{"compound": "D022 vanadium trialuminide", "system": "(100)-oriented surface, 3.7 Å thick", "method": "MACE-MPA-0 (machine-learned potential)", "E_surf [J m-2]": 1.66}
{"compound": "Pd3Ni", "space_group": "C2/c", "system": "(001) surface, 8.8 Å film", "method": "vdW-DF-cx", "remark": "doubtful: it includes the strain energy of another functional's geometry", "E_surf [J m-2]": 1.96}